DFT results

[r²SCAN] PtAl2 in Fm-3m, fluorite-type structure, under a constant hydrostatic pressure of 4 GPa, in shear on (001) along [110], other stresses relaxed, stress and strain counted from the hydrostatic state (remark: past the first instability in r2SCAN): distance between the Al-Al neighbours that the load stretches most (at 31.5% shear strain) = 3.527 Å, distance between the Al-Al neighbours that the load stretches most (at 35% shear strain) = 3.613 Å
[r²SCAN] tantalum trialuminide in I4/mmm, tetragonal, D0₂₂, compression along [110] with every stress except the axial one relaxed (remark: past the first instability in r2SCAN): distance between the Al-Al neighbours that the load stretches most (at 26% compressive strain) = 2.781 Å, distance between the Al-Al neighbours that the load stretches most (at 28% compressive strain) = 2.787 Å, distance between the Al-Al neighbours that the load stretches most (at 30% compressive strain) = 2.802 Å